Simulation summary

Formula; Symmetry; System; Method; Remark; Result
Re; P6_3/mmc, No. 194; Y solute atom at an Re lattice site near the I2 SF on (0001); r2SCAN meta-GGA; this method missed its lab check; Δγ per 1% of sites (dilute random solution estimate) -69.3 mJ/m²
gas-phase oxidative addition WCp2 + SiH4 → WH(SiH3)Cp2; -; -; ωB97X-D3(BJ); spin-contaminated; "ΔS‡ (298 K, 1 bar, singlet path, vs. separated reactants) -137.4 J/(mol K); vibrational zero-point component of Δ‡H on the singlet PES referenced to the separated reactants 3.1 kJ mol⁻¹"